tetragonal MgLaSb<sub>2</sub> (P4/nmm), neutral V<sub>Mg</sub>, 32-atom cell, from the pure elements; r2SCAN meta-GGA; ΔE<sub>f</sub> -0.52 eV